DFT results

polar dissociation of an isolated RuI(CO)₃ molecule to Ru(CO)₃⁺ and I⁻ by electron impact by CCSD(T)//ωB97X-D3(BJ) (remark: not checked against measurements) -> 0 K thermochemical limit for the reaction 7.00 eV